Simulation summary

PbFCl-type ClFSr ((001)-plane biaxial strain: -2.4%) was studied in revPBE, where its effective mass of electrons equals 0.56 m_e.

Within DFT-LDA, fluorite-type CoSi2 (ε_[111] = +2.4%, uniaxial) is found to have a near-Fermi-level density of states (DOS, window half-width ≈ 0.2 eV) of 0.337 states/eV per atom, an average vF of 7.509 10⁵ m/s, an E_strain of 5.707 meV per atom and a uniaxial stress (+ tensile, − compressive) of 5.874 GPa.

Cd3Mn2Te5 in R-3m, No. 166 (ε_[11-20] = +0.75%, uniaxial) was studied in GGA-PBEsol (remark: not the ground state), where its total magnetic moment per atom equals 0.9 Bohr magnetons per atom.

Within GGA-PBEsol, N2WZr in P-3m1, No. 164 is found to have a near-Fermi-level density of states (DOS, window half-width ≈ 0.2 eV) of 0.293 states/eV per atom, a G_VRH of 185.2 GPa, an isotropic Young's modulus in the Voigt–Reuss–Hill (VRH) scheme of 465.2 GPa, an elastic constant C11 of 488.8 GPa, an elastic constant C12 of 230.0 GPa and an elastic constant C13 of 179.6 GPa.

Within PBE+D3(BJ), cubic double perovskite AgCs2I6In is found to have an average volume per atom of 42 Å^3/atom.

Within MACE-MPA-0 (machine-learned potential), C2SiSn in P-4m2, No. 115 (biaxially strained by +3% in the (110) plane, cell otherwise fixed) (remark: without LO-TO splitting) is found to have an ω_max(Γ) of 586 cm-1.

F12Na4PdPt in R-3m, No. 166 was studied in PBE0@PBE, where its calculated VBM–CBM gap equals 4.5 eV.

O4SiZn2 in Fd-3m, No. 227 was studied in GGA-PBEsol, where its effective mass of electrons equals 0.30 m_e.